Computed values

elementary step CO* -> C* + O* on the Ru(10-15) surface by RPBE//rev-vdW-DF2 (remark: not checked against measurements) -> ΔE of reaction with adsorbates at infinite separation -0.35 eV
0.50 ML O/Mo(110) in the (2×1) phase (3-fold hollow sites), reaction H2 → H* + H* (on the surface's metal atoms), 1.12 nm² periodic slab model by RPBE//r2SCAN+rVV10 (remark: not checked against measurements) -> final-state energy with products adsorbed, relative to reactants at infinite separation -0.47 eV